reconstructed bare monoclinic HfO<sub>2</sub>(001) with 2.8 nm⁻² of O sites then each taken by 2 Cl, recoil ejection of Cl from the surface, Cl atom 2.26 Å below the topmost atom, with 3 Cl-Hf bonds to the surface, 7.568 eV recoil along the outward surface normal, 1.06 nm² cell, 0 K, single trajectory
functional: r²SCAN molecular dynamics
force pulling the Cl atom back toward the surface at 73.26 fs: 0.93 eV/Å
force pulling the Cl atom back toward the surface at 89.57 fs: 0.60 eV/Å
force pulling the Cl atom back toward the surface at 104.3 fs: 0.41 eV/Å